Simulation summary

Calculations on gaseous MoBr2(CO)4⁺ (doublet, cation of: dibromotetracarbonylmolybdenum) with ωB97X-D3(BJ) yield a Hirshfeld charge on Mo of 0.44 e, a Hirshfeld charge per Br atom of -0.01 e, a net Hirshfeld charge of each carbonyl (CO) ligand of 0.14 e, a Hirshfeld spin on Mo of 0.68, a Hirshfeld spin population on each Br atom of 0.13 and a spin population of each coordinated CO from Hirshfeld analysis of 0.02.
With r2SCAN+rVV10, we obtain for a free-standing cubic (P-43m) ZrO2(111) slab with 5 cation layers (with 2 × (O replaced by 2 F) on each face per 45 Å² cell) (remark: not checked against measurements) an E(parent bulk) − E(monoclinic P21/c bulk) of 88.4 meV per cation.
Calculations on the aqueous reaction in which H2SO5 oxidizes the germanium cluster model GeH(GeH3)2-H at its Ge–H bond (3 further explicit waters, etchant at 1 mol/L, its parts already together, one-step oxidation) with ωB97M-V/SMD//B3LYP-D4 (remark: this method missed its lab check) yield a reactant complex (RC) electronic energy relative to infinitely separated reactants of -20.2 kJ mol⁻¹ and a ΔE_elec of the product complex vs. separated reactants of -428.9 kJ mol⁻¹.
Calculations on gaseous HfEt(NMe2) (name: (dimethylamido)(ethyl)hafnium) with ωB97M-V//ωB97X-D3(BJ) (remark: not checked against measurements; more diffuse functions might bind the anion more) yield a vertical detachment energy (VDE) of the anion of 0.17 eV.